Simulation summary

| Formula | Symmetry | Case | Method | Remark | Result |
|---|---|---|---|---|---|
| InVO2 | R-3m | +1.5% shear strain between [0001] and [1-100] | optB88-vdW+U | - | N(E) within ~0.2 eV of E<sub>F</sub> 0.095 states/eV per atom; spin polarisation of the electronic states near the Fermi level -1.12 %; largest atomic spin magnetic moment 1.881 Bohr magnetons |
| cubic SnZnCo<sub>2</sub> | Fm-3m | (110) plane strained biaxially by +2.4% | PBEsol+SOC | - | N(E) within ~0.2 eV of E<sub>F</sub> 0.679 states/eV per atom; largest atomic spin magnetic moment 0.256 Bohr magnetons; maximum absolute site-resolved orbital moment m<sub>orb</sub> 0.011 Bohr magnetons |
| Hf2MnAu | P4/mmm | - | LDA | - | N(E) within ~0.2 eV of E<sub>F</sub> 0.769 states/eV per atom; Fermi velocity averaged over the Fermi surface 3.806 10⁵ m/s |
| orthorhombic TaScB<sub>2</sub> | Amm2 | - | HSE | - | N(E) within ~0.2 eV of E<sub>F</sub> 0.274 states/eV per atom; Fermi velocity averaged over the Fermi surface 6.532 10⁵ m/s |
| tetragonal AuTa | P4/nmm | - | r²SCAN | - | N(E) within ~0.2 eV of E<sub>F</sub> 0.708 states/eV per atom |
| cubic WV | Fd-3m | - | r²SCAN | - | N(E) within ~0.2 eV of E<sub>F</sub> 0.900 states/eV per atom; Fermi velocity averaged over the Fermi surface 5.123 10⁵ m/s; direction-averaged ω<sub>p</sub> 7.290 eV; direction-averaged ρλ 5.803 10⁻¹⁶ Ω m²; energy relative to the Cmmm phase -11.47 meV per atom |
| hexagonal AlSc<sub>3</sub>C | P6<sub>3</sub>/mmc | using the Sc<sub>3</sub>AlO cell parameters | r²SCAN | - | N(E) within ~0.2 eV of E<sub>F</sub> 0.323 states/eV per atom |
| tetragonal ZnCuAgGeTe<sub>4</sub> | I-4 | (001) plane strained biaxially by +0.75% | GGA-PBEsol | - | N(E) within ~0.2 eV of E<sub>F</sub> 0.124 states/eV per atom; strain energy 0.526 meV per atom; mean in-plane stress σ<sub>∥</sub> (positive = tensile) 0.388 GPa |
| hexagonal TiZrB<sub>4</sub> | P6/mmm | - | HSE | - | N(E) within ~0.2 eV of E<sub>F</sub> 0.112 states/eV per atom |
| orthorhombic Au<sub>5</sub>Ti | Cmmm | at 15 GPa | GGA-PBEsol | - | N(E) within ~0.2 eV of E<sub>F</sub> 0.718 states/eV per atom; spin polarisation of the electronic states near the Fermi level 24.08 %; largest atomic spin magnetic moment 0.411 Bohr magnetons |
| trigonal BaSrZn<sub>2</sub>SiAl | P3m1 | - | vdW-DF2 | doubtful: the average over energy may be far from the value at the Fermi level itself, and can even change the other way | N(E) within ~0.2 eV of E<sub>F</sub> 0.596 states/eV per atom |
| monoclinic AlZnNi<sub>3</sub>La | P2/m | - | OFR2 | - | N(E) within ~0.2 eV of E<sub>F</sub> 0.743 states/eV per atom |
| rhombohedral NiPtGe<sub>2</sub>Si<sub>2</sub> | R-3m | ε = +2.4% along [0001], all other strain components zero | r²SCAN | - | N(E) within ~0.2 eV of E<sub>F</sub> 0.328 states/eV per atom; strain energy 4.658 meV per atom; longitudinal stress in uniaxial tension (+) or compression (−) 3.640 GPa |
| orthorhombic Zn<sub>2</sub>AgCa<sub>2</sub> | Immm | - | vdW-DF-cx | - | N(E) within ~0.2 eV of E<sub>F</sub> 0.587 states/eV per atom |
| tetragonal Co<sub>5</sub>MnSb | P4/mmm | - | WC | doubtful: the cells may be in different spin or electronic states, so their differences needn't come from the stated change | N(E) within ~0.2 eV of E<sub>F</sub> 1.294 states/eV per atom; largest atomic spin magnetic moment 0.000 Bohr magnetons |
| YAuZnIn | F-43m | on the lattice of ScAuZnIn | GGA-PBEsol | - | N(E) within ~0.2 eV of E<sub>F</sub> 0.284 states/eV per atom; Fermi velocity averaged over the Fermi surface 9.478 10⁵ m/s; direction-averaged ω<sub>p</sub> 6.086 eV; direction-averaged ρλ 13.11 10⁻¹⁶ Ω m² |
| tetragonal In<sub>5</sub>AuY | P4/mmm | - | HSE | - | N(E) within ~0.2 eV of E<sub>F</sub> 0.343 states/eV per atom |
| Y3Co2Ga | P4/mmm | -1.5% biaxial strain in the (001) plane | AM05 | - | N(E) within ~0.2 eV of E<sub>F</sub> 0.609 states/eV per atom; spin polarisation of the electronic states near the Fermi level 10.57 %; largest atomic spin magnetic moment 0.631 Bohr magnetons |
| kotulskite (PdTe) | - | ε = -2.25% along [0001], all other strain components zero | r²SCAN | - | N(E) within ~0.2 eV of E<sub>F</sub> 0.500 states/eV per atom; Fermi velocity averaged over the Fermi surface 5.926 10⁵ m/s; strain energy 5.292 meV per atom; longitudinal stress in uniaxial tension (+) or compression (−) -3.643 GPa |
| cubic MnCo | Pm-3m | - | r2SCAN+SOC | - | N(E) within ~0.2 eV of E<sub>F</sub> 0.767 states/eV per atom; largest atomic spin magnetic moment 3.099 Bohr magnetons; maximum absolute site-resolved orbital moment m<sub>orb</sub> 0.022 Bohr magnetons |
| cubic AuNi<sub>4</sub>Lu | F-43m | using the HfNi<sub>4</sub>Au cell parameters | r²SCAN | - | N(E) within ~0.2 eV of E<sub>F</sub> 0.872 states/eV per atom |
| hexagonal Al<sub>7</sub>Sb | P-6m2 | - | HSE | - | N(E) within ~0.2 eV of E<sub>F</sub> 0.375 states/eV per atom |
| tetragonal Sn<sub>2</sub>AlMgBa | I-4m2 | +1.5% [001]/[100] shear strain | r²SCAN | - | N(E) within ~0.2 eV of E<sub>F</sub> 0.386 states/eV per atom; strain energy 0.340 meV per atom; σ<sub>shear</sub> 0.254 GPa |
| cubic FeAlSr<sub>6</sub>O<sub>2</sub> | Fm-3m | ε = -1.5% along [111], all other strain components zero | GGA-PBEsol | - | N(E) within ~0.2 eV of E<sub>F</sub> 1.097 states/eV per atom; spin polarisation of the electronic states near the Fermi level -60.51 %; largest atomic spin magnetic moment 2.743 Bohr magnetons; strain energy 1.453 meV per atom; longitudinal stress in uniaxial tension (+) or compression (−) -1.271 GPa |